DFT results

DFT (LDA) run on Mn3CrZrHf (R3m) finished: electronic density of states near the Fermi level (within about 0.4 eV) = 1.199 states/eV per atom, spin polarisation near the Fermi level = 11.16 %, maximum local spin moment = 0.595 μ_B
rev-vdW-DF2 run on CuNiSc (I4mm), platinum atom occupying a copper lattice site (Pt_Cu), substitution level 1/9 finished: electronic density of states near the Fermi level (within about 0.4 eV) = 0.708 states/eV per atom